DFT results

Pb3S2Se(110) surface [I4/mmm], film thickness 6.0 Å / LAK / EA 2.42 eV